First-principles data

| Formula | Case | Method | Remark | log10 of the site-normalised net rate (s⁻¹) at 150 °C, parallel reactions not considered | log10 of the site-normalised net rate (s⁻¹) at 250 °C, parallel reactions not considered | log10 of the site-normalised net rate (s⁻¹) at 350 °C, parallel reactions not considered |
|---|---|---|---|---|---|---|
| amorphous SiO2 with 4.1 OH/nm² | reaction Ru(chd)(CO)3 → Ru(chd)(CO)2* + CO (Ru(chd)(CO)3 = tricarbonyl(1,3-cyclohexadiene)ruthenium) at a full inhibitor layer of bis(dimethylamino)dimethylsilane (bound by SiMe2(NMe2)2 + H* → SiC4H12N* + C2H7N; 2.1 per nm²), 1.45 nm² cell, gas at 10 Pa | transition-state theory on HSE06-D3(BJ)//r2SCAN+rVV10 | not checked against measurements; one patch of a glass that a learned potential made; the slab has a lower form; with estimated vibrations | -20.2 | -16.4 | -13.8 |